DFT results

According to r²SCAN, tungsten replacing palladium (W_Pd) in Pd2Ta [No. 71] (on 1 of 18 sublattice sites) has an energy of substitution of 2.35 eV.
At the PET-OMAD-S+D3(BJ) (machine-learned potential) level, BeCuGaSe3 [Cm] (remark: without LO-TO splitting) shows a top zone-centre optical mode of 538 cm^-1.
At the r²SCAN level, silicon replacing gallium (Si_Ga) (9-fold site) in Ga4Pt6La [No. 187] (on 1 of 12 sublattice sites) shows an a of 7.293 Å, a cell parameter along the c axis of 3.981 Å, a ⟨d⟩ from the doped site to its 9 NNs of 2.535 Å and a ΔV_atom/V_atom of -0.478 %.
According to PBEsol+DMFT, zinc replacing magnesium (Zn_Mg) (site 2 of 5) in MnMg15 [No. 187] (on 1 of 30 sublattice sites) has a largest persistent d-electron local moment in the paramagnet of 3.328 μB and a max. d-shell μ_inst of 3.443 μB.
According to r²SCAN, Ga2In3P2As3(010) surface [No. 8] (4.1 Å thick) has an ionization energy of 5.49 eV.
According to GGA-PBEsol, Al2Ga3P2As3 [No. 5] has a Hill shear modulus of 44.68 GPa, a Young's modulus E in the Hill approximation of 112.2 GPa, a polycrystalline Poisson's ratio ν (Hill average) of 0.256 and a H_V (empirical estimate) of 6.747 GPa.
According to GGA-PBEsol, CaCuAl [Pnma] has a lowest zone-center optical phonon frequency (negative if imaginary) of 80.54 cm^-1.
At the MACE-MPA-0 (machine-learned potential) level, hafnium replacing zirconium (Hf_Zr) in Pt5ZrSb [No. 123] (on 1 of 4 sublattice sites) shows an energy of substitution of -0.27 eV.
At the r²SCAN level, neutral oxygen in an interstitial position (O_i) in PdRhLa4 [No. 124] (pure-element reservoirs, 24-atom supercell) shows a ΔE_f of -5.31 eV.
At the vdW-DF-cx level, Al3BN2P2(11-20) surface [No. 156] (4.9 Å thick) shows an electron affinity χ of 3.90 eV.
At the GGA-PBEsol level, Ni2PdPt [No. 166] shows a density of states within about 0.2 eV of the Fermi energy of 1.620 states/eV per atom, a spin polarization near E_F of -53.64 %, a Hill shear modulus of 78.76 GPa, a Young's modulus E in the Hill approximation of 212.3 GPa, an elastic constant C11 of 392.4 GPa and an elastic constant C12 of 180.9 GPa.
At the BEEF-vdW level, indium replacing tantalum (In_Ta) in tantalum disulfide [No. 166] (on 1 of 8 sublattice sites) shows an energy of substitution of 2.65 eV.